Computed values

Formula & Theory & Remark & log10 of the thermal desorption rate constant k_des in s⁻¹ at 200 °C & log10 of the thermal desorption rate constant k_des in s⁻¹ at 300 °C & log10 of the thermal desorption rate constant k_des in s⁻¹ at 400 °C \\
\hline
N2 adsorbed on the Mo(321) surface & detailed balance with unit sticking on r2SCAN+rVV10//rev-vdW-DF2 & the same calculation in rev-vdW-DF2 missed its lab check on binding energies & -4.6 & -0.9 & 1.7 \\